Relaxed structures from a DFT study of CH2C(C)O adsorbed on Al/Ru-terminated RuAl(110)

They can include metastable forms and reference structures, such as a clean host or a free molecule. Learned potentials proposed many of the starting structures, and made any amorphous part.

A slab (Al32C3H2ORu32), relaxed in rev-vdW-DF2 with the first 32 atoms held:
70
Lattice="10.3674 0 0 -3.4558 9.7744 0 0 0 25" pbc="T T F"
Ru 0.864 1.222 6
Al 3.456 1.222 6
Ru 6.048 1.222 6
Al 8.639 1.222 6
Al 0 3.665 6
Ru 2.592 3.665 6
Al 5.184 3.665 6
Ru 7.776 3.665 6
Ru -0.864 6.109 6
Al 1.728 6.109 6
Ru 4.32 6.109 6
Al 6.912 6.109 6
Al -1.728 8.553 6
Ru 0.864 8.553 6
Al 3.456 8.553 6
Ru 6.048 8.553 6
Al 0 0 8.116
Ru 2.592 0 8.116
Al 5.184 0 8.116
Ru 7.776 0 8.116
Ru -0.864 2.444 8.116
Al 1.728 2.444 8.116
Ru 4.32 2.444 8.116
Al 6.912 2.444 8.116
Al -1.728 4.887 8.116
Ru 0.864 4.887 8.116
Al 3.456 4.887 8.116
Ru 6.048 4.887 8.116
Ru -2.592 7.331 8.116
Al 0 7.331 8.116
Ru 2.592 7.331 8.116
Al 5.184 7.331 8.116
Al 3.485 8.596 10.131
Ru 0.857 1.217 10.198
Al 3.456 1.217 10.207
Ru 6.037 1.231 10.21
Al 8.634 1.205 10.227
Ru 7.771 3.648 10.194
Al -0.012 3.654 10.185
Ru 2.584 3.68 10.234
Al 5.182 3.673 10.204
Al 1.724 6.094 10.209
Ru 4.301 6.12 10.236
Al 6.909 6.089 10.209
Ru 6.065 8.538 10.207
Al -1.718 8.558 10.198
Ru -0.837 6.124 10.285
Ru 0.881 8.522 10.265
Ru 2.523 0.033 12.287
Al 1.757 2.411 12.329
Al 6.942 2.405 12.345
Ru 9.501 2.446 12.29
Ru 4.34 2.46 12.297
Ru 6.046 4.846 12.308
Al 8.588 4.889 12.293
Ru 2.652 7.387 12.311
Ru 7.732 7.376 12.273
Ru 4.247 9.698 12.305
Al 5.122 0.038 12.35
Al 10.292 0.024 12.352
Ru 0.849 4.758 12.431
Al 3.475 4.873 12.385
Al 5.226 7.294 12.35
Al -0.066 7.442 12.508
C 1.955 6.09 13.513
C 0.756 5.91 14.316
O -0.124 6.928 14.293
C 0.42 4.6 14.724
H 1.201 3.93 15.078
H -0.579 4.433 15.131

A slab (Al32C3H2ORu32), relaxed in rev-vdW-DF2 with the first 32 atoms held:
70
Lattice="10.3674 0 0 -3.4558 9.7744 0 0 0 25" pbc="T T F"
Ru 0.864 1.222 6
Al 3.456 1.222 6
Ru 6.048 1.222 6
Al 8.639 1.222 6
Al 0 3.665 6
Ru 2.592 3.665 6
Al 5.184 3.665 6
Ru 7.776 3.665 6
Ru -0.864 6.109 6
Al 1.728 6.109 6
Ru 4.32 6.109 6
Al 6.912 6.109 6
Al -1.728 8.553 6
Ru 0.864 8.553 6
Al 3.456 8.553 6
Ru 6.048 8.553 6
Al 0 0 8.116
Ru 2.592 0 8.116
Al 5.184 0 8.116
Ru 7.776 0 8.116
Ru -0.864 2.444 8.116
Al 1.728 2.444 8.116
Ru 4.32 2.444 8.116
Al 6.912 2.444 8.116
Al -1.728 4.887 8.116
Ru 0.864 4.887 8.116
Al 3.456 4.887 8.116
Ru 6.048 4.887 8.116
Ru -2.592 7.331 8.116
Al 0 7.331 8.116
Ru 2.592 7.331 8.116
Al 5.184 7.331 8.116
Al -1.697 8.595 10.13
Ru 0.844 1.233 10.207
Al 3.442 1.211 10.227
Ru 6.034 1.212 10.194
Al 8.621 1.212 10.209
Al 5.177 3.65 10.186
Al 0.002 3.677 10.198
Ru 2.589 3.658 10.198
Al 1.723 6.108 10.208
Ru 4.336 6.106 10.233
Al 6.898 6.1 10.209
Ru 0.876 8.546 10.21
Ru 6.064 8.538 10.236
Al 3.464 8.553 10.204
Ru 7.781 3.695 10.286
Ru -0.898 6.115 10.265
Al 5.138 0.015 12.345
Al 10.319 0.027 12.35
Ru -0.807 2.417 12.273
Ru 4.323 2.442 12.291
Al 6.931 2.395 12.293
Ru 0.918 4.834 12.288
Al 3.416 4.903 12.329
Ru -2.559 7.406 12.31
Ru 2.601 7.355 12.298
Ru -0.911 9.681 12.305
Ru 4.282 9.759 12.308
Al 1.775 2.38 12.351
Ru 5.93 4.83 12.432
Al 0.057 7.285 12.35
Al 5.164 7.344 12.384
Al -1.601 4.862 12.51
C 6.817 6.318 13.512
O 8.297 4.637 14.294
C 7.045 5.129 14.318
C 5.922 4.378 14.727
H 6.097 3.38 15.134
H 5.03 4.893 15.082

A slab (Al32C3H2ORu32), relaxed in rev-vdW-DF2 with the first 32 atoms held:
70
Lattice="10.3674 0 0 -3.4558 9.7744 0 0 0 25" pbc="T T F"
Ru 0.864 1.222 6
Al 3.456 1.222 6
Ru 6.048 1.222 6
Al 8.639 1.222 6
Al 0 3.665 6
Ru 2.592 3.665 6
Al 5.184 3.665 6
Ru 7.776 3.665 6
Ru -0.864 6.109 6
Al 1.728 6.109 6
Ru 4.32 6.109 6
Al 6.912 6.109 6
Al -1.728 8.553 6
Ru 0.864 8.553 6
Al 3.456 8.553 6
Ru 6.048 8.553 6
Al 0 0 8.116
Ru 2.592 0 8.116
Al 5.184 0 8.116
Ru 7.776 0 8.116
Ru -0.864 2.444 8.116
Al 1.728 2.444 8.116
Ru 4.32 2.444 8.116
Al 6.912 2.444 8.116
Al -1.728 4.887 8.116
Ru 0.864 4.887 8.116
Al 3.456 4.887 8.116
Ru 6.048 4.887 8.116
Ru -2.592 7.331 8.116
Al 0 7.331 8.116
Ru 2.592 7.331 8.116
Al 5.184 7.331 8.116
Al 6.94 6.152 10.13
Ru 0.859 1.205 10.194
Al 3.444 1.21 10.185
Ru 6.04 1.236 10.234
Al 8.637 1.229 10.204
Al -0.003 3.645 10.209
Al 5.18 3.65 10.21
Ru 7.756 3.676 10.236
Ru -0.847 6.094 10.207
Al 1.738 6.114 10.198
Al -1.734 8.536 10.226
Ru 0.858 8.547 10.198
Al 3.456 8.548 10.208
Ru 6.037 8.562 10.21
Ru 2.618 3.68 10.286
Ru 4.337 6.079 10.266
Ru 2.588 0.001 12.29
Ru 7.795 0.016 12.299
Al 1.677 2.445 12.294
Ru 9.503 2.402 12.309
Ru 0.822 4.931 12.273
Ru 6.109 4.943 12.312
Ru 7.703 7.255 12.304
Ru 2.523 7.362 12.288
Al -3.427 9.736 12.345
Al 1.756 9.741 12.329
Ru 4.305 2.314 12.432
Al 6.932 2.429 12.385
Al -1.685 4.851 12.35
Al -0.075 7.353 12.35
Al 5.122 7.368 12.35
Al 3.391 4.995 12.51
C 5.413 3.645 13.513
C 4.216 3.465 14.319
O 3.335 4.482 14.295
C 3.885 2.155 14.727
H 4.67 1.488 15.081
H 2.887 1.984 15.136

A slab (Al32C3H2ORu32), relaxed in rev-vdW-DF2 with the first 32 atoms held:
70
Lattice="10.3674 0 0 -3.4558 9.7744 0 0 0 25" pbc="T T F"
Ru 0.864 1.222 6
Al 3.456 1.222 6
Ru 6.048 1.222 6
Al 8.639 1.222 6
Al 0 3.665 6
Ru 2.592 3.665 6
Al 5.184 3.665 6
Ru 7.776 3.665 6
Ru -0.864 6.109 6
Al 1.728 6.109 6
Ru 4.32 6.109 6
Al 6.912 6.109 6
Al -1.728 8.553 6
Ru 0.864 8.553 6
Al 3.456 8.553 6
Ru 6.048 8.553 6
Al 0 0 8.116
Ru 2.592 0 8.116
Al 5.184 0 8.116
Ru 7.776 0 8.116
Ru -0.864 2.444 8.116
Al 1.728 2.444 8.116
Ru 4.32 2.444 8.116
Al 6.912 2.444 8.116
Al -1.728 4.887 8.116
Ru 0.864 4.887 8.116
Al 3.456 4.887 8.116
Ru 6.048 4.887 8.116
Ru -2.592 7.331 8.116
Al 0 7.331 8.116
Ru 2.592 7.331 8.116
Al 5.184 7.331 8.116
Ru 0.855 1.221 10.202
Al 3.43 1.197 10.153
Ru 6.044 1.235 10.225
Al 8.64 1.221 10.214
Al -0.003 3.655 10.209
Al 5.18 3.668 10.202
Ru 7.762 3.664 10.225
Ru -0.855 6.102 10.207
Al 1.728 6.109 10.199
Al 6.927 6.142 10.152
Ru 0.874 8.547 10.207
Al -1.725 8.55 10.231
Al 3.464 8.559 10.209
Ru 6.045 8.562 10.202
Ru 2.61 3.679 10.272
Ru 4.313 6.088 10.272
Ru 7.802 0.001 12.314
Ru 2.625 0.068 12.3
Ru -0.855 2.418 12.314
Ru 4.339 2.394 12.327
Al 1.695 2.467 12.323
Ru 0.8 4.94 12.277
Ru 6.102 4.888 12.326
Ru 7.72 7.275 12.3
Ru 2.519 7.375 12.277
Al 5.149 7.355 12.323
Al -3.417 9.746 12.342
Al 6.957 2.412 12.361
Al -1.707 4.856 12.359
Al -0.076 7.383 12.351
Al 1.763 9.766 12.358
Al 3.35 4.965 12.528
C 5.11 3.72 13.493
O 3.38 4.934 14.381
C 4.442 4.174 14.728
C 4.828 3.877 15.988
H 5.702 3.253 16.161
H 4.268 4.26 16.84

A slab (Al32C3H2ORu32), relaxed in rev-vdW-DF2 with the first 32 atoms held:
70
Lattice="10.3674 0 0 -3.4558 9.7744 0 0 0 25" pbc="T T F"
Ru 0.864 1.222 6
Al 3.456 1.222 6
Ru 6.048 1.222 6
Al 8.639 1.222 6
Al 0 3.665 6
Ru 2.592 3.665 6
Al 5.184 3.665 6
Ru 7.776 3.665 6
Ru -0.864 6.109 6
Al 1.728 6.109 6
Ru 4.32 6.109 6
Al 6.912 6.109 6
Al -1.728 8.553 6
Ru 0.864 8.553 6
Al 3.456 8.553 6
Ru 6.048 8.553 6
Al 0 0 8.116
Ru 2.592 0 8.116
Al 5.184 0 8.116
Ru 7.776 0 8.116
Ru -0.864 2.444 8.116
Al 1.728 2.444 8.116
Ru 4.32 2.444 8.116
Al 6.912 2.444 8.116
Al -1.728 4.887 8.116
Ru 0.864 4.887 8.116
Al 3.456 4.887 8.116
Ru 6.048 4.887 8.116
Ru -2.592 7.331 8.116
Al 0 7.331 8.116
Ru 2.592 7.331 8.116
Al 5.184 7.331 8.116
Ru 0.867 1.218 10.223
Al 3.446 1.227 10.196
Ru 6.064 1.229 10.211
Al 8.651 1.237 10.194
Al -0.011 3.655 10.226
Ru 2.587 3.66 10.194
Al 5.184 3.676 10.208
Ru 7.772 3.669 10.208
Ru -0.855 6.116 10.235
Al 1.731 6.098 10.204
Ru 4.315 6.123 10.213
Al 6.916 6.105 10.206
Al -1.734 8.555 10.201
Al 3.457 8.558 10.213
Ru 6.037 8.569 10.221
Ru 0.861 8.523 10.257
Al 5.029 0.133 12.218
Ru 2.484 0.055 12.283
Ru 9.442 2.395 12.317
Ru 4.272 2.486 12.291
Al 6.885 2.46 12.341
Al 3.485 4.832 12.324
Ru 0.851 4.905 12.281
Ru 6.069 4.875 12.306
Ru -2.559 7.334 12.279
Al 5.276 7.304 12.296
Al 1.664 2.481 12.354
Al -1.711 4.872 12.366
Ru 2.714 7.189 12.407
Ru 4.173 9.738 12.437
Al 6.828 9.761 12.36
Al 0.001 7.387 12.484
C 2.874 8.867 13.562
O 0.53 8.311 14.084
C 1.875 8.051 14.218
C 2.309 6.761 14.619
H 1.543 6.045 14.934
H 3.293 6.645 15.074
